tetragonal LiScO₂ (lithium scandium oxide) (P4₁2₁2) was studied in DFT-HSE06, where its computed min. direct gap equals 5.919 eV.